When Cu3Au-type TiIr3 is calculated with DFT-r2SCAN, the width of the hyperbolic range of photon energy is 0.00 eV, the chroma C* is 5, the lightness L* is 82, the redness a* is -1, the yellowness b* is -5 and the least plasma energy over polarisations is 6.04 eV.